Calculated properties

Compound; Case; Functional; Remark; Result
fluorinated monoclinic HfO2(-111), with 18.3 F per nm²; one impact of a neutral 25 eV Ar atom, incident along the normal, on a line that passes 1.14 Å from F 1.0 Å above the top and 1.30 Å from Hf 0.5 Å below the top, slab at 0 K, depths below the host's highest atom, negative above it; r2SCAN molecular dynamics; one trajectory, not a mean; "projectile's kinetic energy 1.2 fs into the simulation 25.02 eV; projectile's kinetic energy 7.1 fs into the simulation 24.91 eV; projectile's kinetic energy 13.1 fs into the simulation 23.71 eV; projectile's kinetic energy 19.4 fs into the simulation 18.53 eV; projectile's kinetic energy 20.7 fs into the simulation 17.17 eV; projectile's kinetic energy 26.8 fs into the simulation 13.28 eV"
clean Pt(111); one impact of a neutral 14.3 eV Xe atom, target at 0 K, bombarded at 45° to the normal, line of incidence 1.40 and 1.12 Å from two Pt atoms in the top surface plane, depth zero at the highest host atom, negative on the vacuum side; r2SCAN molecular dynamics; one trajectory, not a mean; "projectile's kinetic energy 89.9 fs into the simulation 8.49 eV; projectile's kinetic energy 93.6 fs into the simulation 7.64 eV; projectile's kinetic energy 130.5 fs into the simulation 6.35 eV; projectile's kinetic energy 171.8 fs into the simulation 7.08 eV; projectile's kinetic energy 232.2 fs into the simulation 7.06 eV; projectile's kinetic energy 272.6 fs into the simulation 7.01 eV"
clean Si(100) surface with the p(2×2) buckled-dimer reconstruction; one impact of a neutral 25 eV Ar atom, incident along the normal, aimed at a point 0.1 Å from the middle of the widest gap between the top atoms, on a line that passes 2.00 Å from Si 1.4 Å below the top and 0.10 Å from Si 2.7 Å below the top, slab at 0 K, depths below the host's highest atom, negative above it; r2SCAN molecular dynamics; one trajectory, not a mean; "projectile's kinetic energy 1.2 fs into the simulation 25.03 eV; projectile's kinetic energy 7.1 fs into the simulation 24.98 eV; projectile's kinetic energy 13 fs into the simulation 24.68 eV; projectile's kinetic energy 19 fs into the simulation 23.51 eV; projectile's kinetic energy 25.3 fs into the simulation 19.93 eV; projectile's kinetic energy 32.4 fs into the simulation 12.51 eV"
clean W(100); one impact of a neutral 25 eV He atom, perpendicular impact on a slab at 0 K, lateral offsets of 1.08 Å from an uppermost W and 1.44 Å from W lying 1.5 Å below the top, depth positive below the highest host atom; r2SCAN molecular dynamics; one trajectory, not a mean; "projectile's kinetic energy 0.4 fs into the simulation 24.97 eV; projectile's kinetic energy 2.2 fs into the simulation 24.90 eV; projectile's kinetic energy 4.1 fs into the simulation 24.70 eV; projectile's kinetic energy 6 fs into the simulation 23.86 eV; projectile's kinetic energy 8 fs into the simulation 18.94 eV; projectile's kinetic energy 10.2 fs into the simulation 18.42 eV"